Computed values

| compound | space group | method | energy relative to the P-6 order [meV/atom] |
|---|---|---|---|
| CaMgCuS3 | P-62c | DFT (PBE) | 31.97 |